Simulation summary

Within r2SCAN+rVV10, NbTaCSe2 (P3m1) is found to have a DOS(E_F) of 0.18 per eV per atom.
Within r2SCAN, RhTl2Li3O6 (C2/m) is found to have an energy above hull (E_hull) of 13 meV per atom, a cohesive energy per atom of 3.95 eV per atom, a crystallographic density D_x of 7.67 g cm⁻³ and a heat of formation with spin-orbit effects included of -1.316 eV per atom.